Simulation summary

Q: What does DFT-r2SCAN give for a Zn atom (bonded to 4 O at 1.93 to 2.04 Å) in amorphous In-Ga-Zn oxide (In:Ga:Zn = 1:3:6) (defect-free, quenched sample 6) (remark: such values missed their lab check; a learned potential made the glass)?
A: The ⁶⁷Zn quadrupole coupling C_Q (eQV_zz/h) is 17.4 MHz and the quadrupole asymmetry parameter η is 0.42.